hexagonal W4TiC5 [P63/mmc], partner: Ag(111) | a learned potential, on a structure that it relaxed and DFT didn't | work of adhesion to Ag(111) by a learned potential, on a structure that it relaxed and DFT didn't: 2.32 J/m² | wetting ratio with Ag(111) by a learned potential, on a structure that it relaxed and DFT didn't: 0.95 | energy of the interface with Ag(111) by a learned potential, on a structure that it relaxed and DFT didn't: 3.66 J/m²